Formula, Case, Theory, Remark, Result
gaseous Pb(OH)2, name: dihydroxolead, ωB97X-D3(BJ), -, shortest Pb-O distance (center to ligand) 2.064 Å; longest Pb-O distance (center to ligand) 2.088 Å; O-Pb-O angle 90 degrees
dissociative electron attachment to gas-phase CrI3 yielding CrI2⁻ + I, -, B2GP-PLYP-D3(BJ)//ωB97X-D3(BJ), not checked against measurements; spin-contaminated, thermochemical threshold energy at 0 K -1.26 eV
4H-SiC, "complex formed by a vacancy on the Si sublattice and O in an interstitial position, 4H polytype, charge +1, spin 1/2, on the hexagonal site of Si, about Cs symmetry, nucleus: Si with 4 C at 1.84 to 1.89 Å, 1.84 Å from the atom with the most spin, mean of 3 alike", DD-PBE0 on HSE06 geometries, "a lower, rearranged state exists", net spin on the atom (in its Voronoi cell) 0.012 electrons
low-density non-crystalline InGaZnO4 (mass density 5.24 g/cm³), "In atom (bonded to 5 O; 2.87 Å from the defect) at interstitial H (charge -1; as a hydroxyl; nearest metals Zn at 2.4 Å, In at 2.7 Å, Zn at 2.8 Å, In at 2.9 Å and In at 2.9 Å)", DFT (r2SCAN), "not checked against measurements; a learned potential made the glass; it may ionize in a larger cell; metals trap two of the electrons, and in HSE06 such forms are almost never as stable as charge +1; without the cell's charged background, about 0.2 eV higher per unit of positive charge; with the core hole its sign may differ", initial-state In 1s binding-energy shift (relative to its element's mean in the defect-free film) -0.19 eV; initial-state In 1s binding-energy shift (relative to the same atom without the defect) -0.08 eV